DFT results

With DFT (r2SCAN), we obtain for tetragonal Rb2SrSnO4 (space group I-4) a formation energy of -2.00 eV/atom. Calculations on KBiBeF6 (space group P21/m) with DFT (r2SCAN) yield a mean electron effective mass of 1.90 m_e. Calculations on TiTa2S6 (space group C2/m) with r²SCAN+rVV10 yield a colour CIELAB (L*) of 69, a colour CIELAB (a*) of -3, a colour CIELAB (b*) of 21 and a colour CIELAB (C*) of 22. Calculations on Y3Mg4Au4 (space group Immm) with DFT (r2SCAN) yield a mean Bader basin volume (Y) of 17.1 Å³, a mean Bader basin volume (Mg) of 7.5 Å³ and a mean Bader basin volume (Au) of 41.0 Å³. With DFT (r2SCAN), we obtain for tetragonal SrLa2Au (space group P4mm) a formation energy of -0.38 eV/atom. Calculations on monoclinic C14H13N3O3S (space group P2_1) with r²SCAN+rVV10 shifted to the HSE06 gap yield a refractive index at long wavelengths of 1.78, an electronic permittivity of 3.18, a refractive index at 589 nm of 1.83, a birefringence at long wavelengths of 0.188, a birefringence at 589 nm of 0.204 and a Abbe number of 24. With DFT (r2SCAN), we obtain for monoclinic Li2Ba2CeO5 (space group C2/m) a distance to the next valence band of 0.08 eV. With r²SCAN + SOC, we obtain for monoclinic Na6CdSi2 (space group C2/m) a valence spin splitting of 0.00 meV, a valence spin splitting coefficient α of 0.00 eV Å, a conduction spin splitting of 0.00 meV and a conduction spin splitting coefficient α of 0.00 eV Å. Calculations on PbTe3 (space group I4/mmm) with r²SCAN+rVV10 yield an elastic constant (C11) of 70.8 GPa, an elastic constant (C12) of 55.3 GPa, an elastic constant (C13) of 21.6 GPa, an elastic constant (C33) of 105 GPa, an elastic constant (C44) of 4.5 GPa and an elastic constant (C66) of 47.9 GPa. With DFT (r2SCAN), we obtain for trigonal Ba3Ho2OsO9 (space group P-3m1) a volume of 15.2 Å³/atom. With DFT (r2SCAN), we obtain for trigonal Ca3Ag2Zn2P4 (space group P-3m1) a volume of 20.2 Å³/atom. With DFT (r2SCAN), we obtain for monoclinic Cs5OsO6 (space group C2/m) a sizes of spin moments (with spin-orbit coupling, Os) of 0.38 μB. With DFT (r2SCAN), we obtain for tetragonal ZrNi9Sb2 (space group P4/mmm) a formation energy of -0.20 eV/atom. With DFT (r2SCAN), we obtain for La2Ni9In (space group Cmmm) a volume of 14.9 Å³/atom. With DFT (r2SCAN), we obtain for rhombohedral CaIr3Si7 (space group R-3c) a colour CIELAB (L*) of 71, a colour CIELAB (a*) of 2, a colour CIELAB (b*) of -1 and a colour CIELAB (C*) of 2. Calculations on SbOF3 (space group P-1) with r²SCAN+rVV10 yield a computed least direct gap of 3.71 eV and a computed band gap with spin-orbit coupling of 3.67 eV. With r²SCAN+rVV10 shifted to the HSE06 gap, we obtain for orthorhombic Na2AgMgBr5 (space group Cmc2_1) a refractive index at long wavelengths of 1.82, an electronic permittivity of 3.32, a refractive index at 589 nm of 1.86, a birefringence at long wavelengths of 0.027, a birefringence at 589 nm of 0.030 and a Abbe number of 31. Calculations on tetragonal Sr2MnNi3As4 (space group P-4m2) with DFT (r2SCAN) yield a quadrupole coupling size (Mn) of 10.1 MHz and a highest NQR line (Mn) of 3.03 MHz. With DFT (r2SCAN), we obtain for tetragonal Pd5AlSb (space group P4/mmm) (remark: metallic, and in good metals electrons carry most of the heat) a bulk over shear modulus of 2.60, a longitudinal sound speed of 4.93 km/s, a transverse sound speed of 2.49 km/s, a mean sound speed of 2.79 km/s, a Debye temperature of 327 K and a minimum lattice thermal conductivity of 0.85 W/(m K). Calculations on hexagonal HfNi6Si4 (space group P-6m2) with DFT (r2SCAN) yield a shear modulus of 84.1 GPa, a Young's modulus of 222 GPa, a Poisson ratio of 0.32, a density of 8.12 g/cm³, a hydrostatic bulk modulus of 207 GPa and a universal anisotropy index of 0.13. With DFT (r2SCAN), we obtain for monoclinic NaMn5Se8 (space group Cm) a volume of 21.9 Å³/atom. With DFT (r2SCAN), we obtain for L21 Ru2CrAl an interband ε2 (3 eV) of 31 and an interband ε2 (5 eV) of 7.9. Calculations on tetragonal Fr4RuO4 (space group I4/m) with r²SCAN+rVV10 yield a mean Bader basin volume (Fr) of 36.6 Å³, a mean Bader basin volume (Ru) of 20.2 Å³ and a mean Bader basin volume (O) of 15.6 Å³. With r²SCAN+rVV10, we obtain for cubic magnesium polonide (MgPo) (space group F-43m) an elastic constant (C11) of 42.2 GPa, an elastic constant (C12) of 29.0 GPa and an elastic constant (C44) of 15.8 GPa.